| Compound | System | Functional | Remark | Dissociation energy at 0 K [eV] |
|---|---|---|---|---|
| the gas-phase dissociation Rh(Me-amd)(cod)⁺ → Rh(Me-amd) + cod⁺ | Me-amd: N,N'-dimethylacetamidinato, cod: 1,5-cyclooctadiene | ωB97M-V//ωB97X-D3(BJ) | not checked against measurements; a ground state's spin is unsure | 5.66 |
| gas-phase cleavage of the parent ion AsH(OH)⁺ into the fragment ion As(OH)⁺ and atomic H | - | ωB97M-V//ωB97X-D3(BJ) | not checked against measurements | 2.88 |
| gas-phase dissociation IrCp(py)⁺ (rearranged) → Ir(py)⁺ + Cp | py: pyridine | ωB97M-V//ωB97X-D3(BJ) | not checked against measurements | 4.77 |
| dissociation of gaseous ZrHCl$_2$⁺ into ZrCl$_2$ and H⁺ | - | ωB97M-V//ωB97X-D3(BJ) | not checked against measurements | 8.91 |
| gas-phase dissociation BMe(NH2)2⁺ → BMe(NH2)⁺ + NH2 | - | ωB97M-V//ωB97X-D3(BJ) | not checked against measurements | 2.34 |
| gas-phase dissociation Ni(CO)2(NCMe)⁺ → Ni(CO)(NCMe)⁺ + CO | NCMe: acetonitrile | ωB97M-V//ωB97X-D3(BJ) | not checked against measurements; far from the other functionals; the double hybrid and the other functionals disagree | 0.83 |
| gas-phase dissociation Nb(NtBu)F2⁻ → Nb(NtBu)F + F⁻ | - | ωB97M-V//ωB97X-D3(BJ) | not checked against measurements | 4.40 |
| gas-phase dissociation MoCl4(OtBu)⁻ → MoCl3(OtBu)⁻ + Cl | - | ωB97M-V//ωB97X-D3(BJ) | not checked against measurements; far from the other functionals | 3.51 |
| the gas-phase dissociation PH2F⁺ → PHF + H⁺ | - | ωB97M-V//ωB97X-D3(BJ) | not checked against measurements | 6.78 |
| the gas-phase dissociation WO2Cl⁺ → WO2 + Cl⁺ | - | ωB97M-V//ωB97X-D3(BJ) | not checked against measurements; spin-contaminated | 8.25 |
| gas-phase dissociation MoO2Cl(OEt)⁻ → MoO2(OEt)⁻ + Cl | - | ωB97M-V//ωB97X-D3(BJ) | not checked against measurements | 4.37 |
| the gas-phase dissociation GeHF2Cl⁻ → GeHF2⁻ + Cl | - | ωB97M-V//ωB97X-D3(BJ) | not checked against measurements | 2.45 |
| gas-phase reaction AsH(OH)⁻ → AsH⁻ + OH | - | ωB97M-V//ωB97X-D3(BJ) | not checked against measurements | 3.15 |
| gas-phase reaction WSF$_4$⁻ → WF$_4$ + S⁻ | - | ωB97M-V//ωB97X-D3(BJ) | not checked against measurements | 4.96 |
| gas-phase dissociation SiMe2Br2⁺ → SiMe2Br⁺ + Br | - | ωB97M-V//ωB97X-D3(BJ) | not checked against measurements | 1.01 |
| gas-phase dissociation SnMe2(NH2)2⁻ → SnMe(NH2)2⁻ + CH3 | - | ωB97M-V//ωB97X-D3(BJ) | not checked against measurements; the ion is at best metastable | 0.65 |
| gas-phase reaction ZrF$_4$(NH$_3$)⁻ → ZrF$_3$(NH$_3$) + F⁻ | - | ωB97M-V//ωB97X-D3(BJ) | not checked against measurements; the ion is at best metastable; a dipole-bound anion wouldn't show in this basis | 3.36 |
| gas-phase dissociation Ti(OMe)3⁺ → Ti(OMe)2 + OCH3⁺ (rearranged) | - | ωB97M-V//ωB97X-D3(BJ) | not checked against measurements | 4.95 |
| formation of the NSi$_2$H$_6$⁻ fragment ion from gas-phase ZnCl(NSi$_2$H$_6$)⁻ by neutral loss of ZnCl | - | ωB97M-V//ωB97X-D3(BJ) | not checked against measurements | 1.92 |
| gas-phase dissociation RhCp(CO)(PH3)⁺ → Rh(CO)(PH3)⁺ + Cp | - | ωB97M-V//ωB97X-D3(BJ) | not checked against measurements; a ground state's spin is unsure | 3.82 |
| gas-phase dissociation SiCl2(NEtMe)⁻ → SiCl(NEtMe)⁻ + Cl | - | ωB97M-V//ωB97X-D3(BJ) | not checked against measurements | 4.85 |
| NH$_3$⁺ formation by elimination of neutral SnCl$_2$ from gas-phase SnCl$_2$(NH$_3$)⁺ | - | ωB97M-V//ωB97X-D3(BJ) | not checked against measurements | 2.28 |
| gas-phase dissociation ReO2Me⁻ → Re(O)Me + O⁻ | - | ωB97M-V//ωB97X-D3(BJ) | not checked against measurements | 7.40 |
| gas-phase dissociation Zr(NEt2)⁻ → Zr + NEt2⁻ | - | ωB97M-V//ωB97X-D3(BJ) | not checked against measurements; an atom's spin-orbit lowering may be too small | 3.15 |
| gas-phase reaction LaCl$_2$(NCO)⁻ → LaCl$_2$⁻ + NCO | - | ωB97M-V//ωB97X-D3(BJ) | not checked against measurements | 5.43 |
| gas-phase dissociation SnH2(OMe2)⁺ → SnH(OMe2)⁺ + H | - | ωB97M-V//ωB97X-D3(BJ) | not checked against measurements | 1.40 |
| the gas-phase dissociation MgI⁻ → Mg + I⁻ | - | ωB97M-V//ωB97X-D3(BJ) | not checked against measurements | 0.57 |
| gas-phase dissociation ZnMe2(py)⁺ → ZnMe(py) + CH3⁺ | py: pyridine | ωB97M-V//ωB97X-D3(BJ) | not checked against measurements | 5.35 |
| gas-phase reaction GeHI$_3$⁻ → GeI$_3$ + H⁻ | - | ωB97M-V//ωB97X-D3(BJ) | not checked against measurements | 4.32 |
| gas-phase dissociation CH3CHFCH3⁺ → iPr + F⁺ | parent molecule: 2-fluoropropane | ωB97M-V//ωB97X-D3(BJ) | not checked against measurements | 11.57 |
| dissociation of gaseous IrOCl$_2$⁺ into IrOCl and Cl⁺ | - | ωB97M-V//ωB97X-D3(BJ) | not checked against measurements | 6.15 |
| dissociation of HfOF$_2$⁻ into HfF$_2$⁻ and O in the gas phase | - | ωB97M-V//ωB97X-D3(BJ) | not checked against measurements | 7.79 |